{"formula": "Mg3(PO4)2·8H2O", "sg": "C2/c", "xc": "r²SCAN+rVV10", "m_e* (⊥ bc) [m₀]": 0.54, "effective mass of electrons along the crystallographic c axis [m₀]": 0.55, "effective electron mass in the b direction [m₀]": 0.56}
{"formula": "AgAlS2", "sg": "Pna21", "xc": "r2SCAN meta-GGA", "effective mass of electrons along the crystallographic c axis [m₀]": 0.23, "effective electron mass in the b direction [m₀]": 0.26, "effective mass of electrons along the crystallographic a axis [m₀]": 0.27}